Calculated properties

L12 Pt₃Mn(111) surface, 8.9 Å thick film; LDA; density of electronic states g(E) within roughly 0.2 eV on either side of the Fermi level: 1.114 states/eV per atom; spin polarisation near the Fermi level: 14.36 %; maximum local spin moment: 3.660 Bohr magnetons
CoNi2Si6 (P-3m1), (10-10) surface, 13.2 Å film; PBE; density of electronic states g(E) within roughly 0.2 eV on either side of the Fermi level: 0.315 states/eV per atom
Ni2PI (Cm); LDA; density of electronic states g(E) within roughly 0.2 eV on either side of the Fermi level: 0.670 states/eV per atom; average vF: 3.613 10⁵ m/s
Al₂GaN₂As (I4̄m2, tetragonal); r2SCAN; density of electronic states g(E) within roughly 0.2 eV on either side of the Fermi level: 0.116 states/eV per atom
NiFe₂(110) surface (I4/mmm, tetragonal), 8.8 Å thick film; PBEsol; density of electronic states g(E) within roughly 0.2 eV on either side of the Fermi level: 1.040 states/eV per atom; spin polarisation near the Fermi level: -55.83 %; maximum local spin moment: 2.896 Bohr magnetons
L12 MnNi3 (Pm-3m), (111) surface, 6.2 Å film; PBE; density of electronic states g(E) within roughly 0.2 eV on either side of the Fermi level: 1.227 states/eV per atom; spin polarisation near the Fermi level: -38.65 %; maximum local spin moment: 3.666 Bohr magnetons
WV(010) surface (Cmmm, orthorhombic), 8.8 Å thick film; LDA; density of electronic states g(E) within roughly 0.2 eV on either side of the Fermi level: 0.900 states/eV per atom
α-Fe(001) surface, 4.2 Å thick film; PBEsol; density of electronic states g(E) within roughly 0.2 eV on either side of the Fermi level: 1.224 states/eV per atom; spin polarisation near the Fermi level: -62.40 %; maximum local spin moment: 2.880 Bohr magnetons
ZrC, (110) thin film, around 8 angstroms thick, outermost zirconium swapped out for hafnium; r2SCAN+SOC; density of electronic states g(E) within roughly 0.2 eV on either side of the Fermi level: 0.408 states/eV per atom
NbPS(001) surface (Immm, orthorhombic), 6.0 Å thick film; r2SCAN; density of electronic states g(E) within roughly 0.2 eV on either side of the Fermi level: 0.403 states/eV per atom
GdY5 (Amm2); PBEsol; density of electronic states g(E) within roughly 0.2 eV on either side of the Fermi level: 1.902 states/eV per atom; spin polarisation near the Fermi level: -0.92 %; maximum local spin moment: 7.251 Bohr magnetons
NiLaSi(110) surface (I4₁md, tetragonal), 5.8 Å thick film; PBEsol; density of electronic states g(E) within roughly 0.2 eV on either side of the Fermi level: 0.802 states/eV per atom
L10 PtNi(110) surface, 7.7 Å thick film; PBE; density of electronic states g(E) within roughly 0.2 eV on either side of the Fermi level: 1.649 states/eV per atom; spin polarisation near the Fermi level: -53.46 %; maximum local spin moment: 0.823 Bohr magnetons
Au₄Mn(110) surface (I4/m, tetragonal), 13.7 Å thick film; PBEsol; density of electronic states g(E) within roughly 0.2 eV on either side of the Fermi level: 0.381 states/eV per atom; spin polarisation near the Fermi level: -24.98 %; maximum local spin moment: 3.969 Bohr magnetons
FeNi, (101) thin film, around 8 angstroms thick, outermost iron swapped out for platinum; PBE; density of electronic states g(E) within roughly 0.2 eV on either side of the Fermi level: 0.948 states/eV per atom; spin polarisation near the Fermi level: -54.33 %; maximum local spin moment: 2.846 Bohr magnetons
In2BP2As (I-4m2), (100) surface, 7.6 Å film; PBE; density of electronic states g(E) within roughly 0.2 eV on either side of the Fermi level: 0.190 states/eV per atom